hybrid DFT (HSE06) gives ZnGaAl2SiN5 in P21 a heat of formation of -1.06 eV/atom.
r²SCAN+rVV10 gives Sm₆MoO₁₂ in No. 148 a heat of formation of -3.51 eV/atom.